Calculated properties

2H-PbI2 [P-3m1], sheet, 1 layer
functional: PBE+D3(BJ)
electron affinity: 3.7 eV

Ga3PAs2 [P63mc], (10-10) surface, 6.8 Å film
functional: HSE06@PBE
electron affinity: 3.5 eV